Calculated properties

Sn4S3Se5 (Cm), +2% biaxial strain in the (100) plane | PBEsol+D3(BJ) | reciprocal of the direction-averaged inverse hole effective mass 0.675 m0